First-principles data

C₂Cu₂N₂SeTe (P3m1) by HLE16 → onset of strong absorption (10 per μm) 3.506 eV, reflectance at 589 nm 13.29 %, refractive index at 589 nm 2.148, extinction coefficient at 589 nm 0.000, refractive index at 193 nm 1.780, extinction coefficient at 193 nm 1.011
AlIn₄P₄Sb (Imm2), +3% biaxial strain parallel to (001) by r2SCAN → onset of strong absorption (10 per μm) 2.081 eV, reflectance at 589 nm 34.33 %, refractive index at 589 nm 3.761, refractive index at 193 nm 1.215, extinction coefficient at 193 nm 2.439
CH₆N₃O₄Re (P1̄), under 2 GPa pressure by DD-RSH-CAM+SOC → onset of strong absorption (10 per μm) 6.970 eV, reflectance at 589 nm 7.586 %, refractive index at 589 nm 1.760, extinction coefficient at 589 nm 0.000, refractive index at 193 nm 2.148, extinction coefficient at 193 nm 0.006
IO₆ScSi (P312) by PBEsol → onset of strong absorption (10 per μm) 2.059 eV, reflectance at 589 nm 35.49 %, refractive index at 193 nm 1.466, extinction coefficient at 193 nm 1.559, lowest optical phonon at the zone centre (negative if imaginary) -140.4 cm⁻¹
Hg₂PbS₃ (Cc), in the CdHg₂S₃ lattice by HSE06 → onset of strong absorption (10 per μm) 2.660 eV, reflectance at 589 nm 27.25 %, refractive index at 589 nm 3.184, extinction coefficient at 589 nm 0.003, refractive index at 193 nm 1.597, extinction coefficient at 193 nm 2.043
S₅SeTiZr₂ (Cm), (001) biaxial strain, ε∥ = -2.25%, ε⊥ = 0 by PBE0 → onset of strong absorption (10 per μm) 2.490 eV, reflectance at 589 nm 32.37 %, refractive index at 589 nm 3.638, extinction coefficient at 589 nm 0.081, refractive index at 193 nm 2.411, extinction coefficient at 193 nm 1.550
B-type yttria, under 10 GPa pressure by PBEsol → onset of strong absorption (10 per μm) 5.014 eV, reflectance at 589 nm 14.02 %, refractive index at 589 nm 2.197, extinction coefficient at 589 nm 0.000, refractive index at 193 nm 2.893, extinction coefficient at 193 nm 0.812 [experiment: Y2O3 (B-type, C2/m) at ambient pressure: refractive index 1.97 (at 589 nm, only one index listed)]
Cs₂FGaH₄ (P4/mmm) by RS-DDH → onset of strong absorption (10 per μm) 5.616 eV, reflectance at 589 nm 6.135 %, refractive index at 589 nm 1.659, extinction coefficient at 589 nm 0.000, refractive index at 193 nm 1.980, extinction coefficient at 193 nm 0.270
BiMgN₄SbZn (Pc) by DSH → onset of strong absorption (10 per μm) 2.471 eV, reflectance at 589 nm 26.92 %, refractive index at 589 nm 3.157, extinction coefficient at 589 nm 0.000, refractive index at 193 nm 2.190, extinction coefficient at 193 nm 1.492
MoO₆Pb₃ (C2/m), -2% biaxial strain parallel to (001) by PBEsol → onset of strong absorption (10 per μm) 1.987 eV, reflectance at 589 nm 35.80 %, refractive index at 589 nm 3.855, extinction coefficient at 589 nm 0.667, refractive index at 193 nm 2.042, extinction coefficient at 193 nm 1.429
NbO₈TaY₂ (P2), in the In₂TaNbO₈ lattice by DD-RSH-CAM → onset of strong absorption (10 per μm) 6.902 eV, reflectance at 589 nm 11.13 %, refractive index at 589 nm 2.001, extinction coefficient at 589 nm 0.000, refractive index at 193 nm 2.459, extinction coefficient at 193 nm 0.000
BiSeBr (P3m1) by HSEsol → onset of strong absorption (10 per μm) 2.731 eV, reflectance at 589 nm 29.94 %, refractive index at 589 nm 3.412, extinction coefficient at 589 nm 0.123, refractive index at 193 nm 0.603, extinction coefficient at 193 nm 1.935
4H-tin(IV) sulfide (P6₃mc), -2% strain applied along the [112̄0] axis by r2SCAN → onset of strong absorption (10 per μm) 3.174 eV, reflectance at 589 nm 23.76 %, refractive index at 589 nm 2.902, extinction coefficient at 589 nm 0.010, refractive index at 193 nm 2.686, extinction coefficient at 193 nm 2.243 [experiment: unstrained SnS2 (P-3m1): refractive index 2.85 (in the basal plane)]
molybdenum(VI) oxide-II (P2₁/m), (001) biaxial strain, ε∥ = -1.5%, ε⊥ = 0 by M06 → onset of strong absorption (10 per μm) 5.069 eV, reflectance at 589 nm 15.85 %, refractive index at 589 nm 2.323, extinction coefficient at 589 nm 0.000, refractive index at 193 nm 3.152, extinction coefficient at 193 nm 1.366 [experiment: unstrained MoO3 (Pnma): refractive index 2.3]
sulphur trioxide (P2₁/c), (001) biaxial strain, ε∥ = +3%, ε⊥ = 0 by HSE06+D3(BJ) → onset of strong absorption (10 per μm) 8.266 eV, reflectance at 589 nm 5.438 %, refractive index at 589 nm 1.608, extinction coefficient at 589 nm 0.000, refractive index at 193 nm 1.778, extinction coefficient at 193 nm 0.000
lutetia (Cmcm), -2% biaxial strain parallel to (010) by HSE06 → onset of strong absorption (10 per μm) 5.323 eV, reflectance at 589 nm 11.78 %, refractive index at 589 nm 2.045, extinction coefficient at 589 nm 0.000, refractive index at 193 nm 2.435, extinction coefficient at 193 nm 0.264 [experiment: unstrained Lu2O3 (C, Ia-3): refractive index 1.927 (at 589 nm)]